DFT results

crystal	symmetry	functional	volume [A^3/atom]
Fe10GaSn5	Immm	GGA-PBEsol	13.9
Al₃NiRhPt	#139	OFR2	13.0